LDA run on MgTl2O2 (R-3m) (remark: without LO-TO splitting) finished: highest zone-center phonon = 484 cm-1
rev-vdW-DF2 run on tungsten molybdenum titanium carbide WMoTiC3 (P-6, No. 174) finished: volume = 10.5 Å³/atom